First-principles data

crystal, functional, remark, dipole moment [D]
gaseous Co((CH3)3CNH)(CO)3, ωB97X-D3(BJ), a ground state's spin is unsure, 0.27